Q: What does GW (G0W0 from r2SCAN) give for HfNa2Rb2Te4 (C222, #21)?
A: The calculated energy gap is 3.63 eV.

Task: estimate the r2SCAN+rVV10 result for AgInSe2 (silver indium diselenide) (R-3m, #166) (-0.75% uniaxial strain parallel to [1-100]).
Answer: calculated energy gap 0.00 eV
In experiments on unstrained AgInSe2 (chalcopyrite, I-42d), the band gap is 1.2 eV (direct).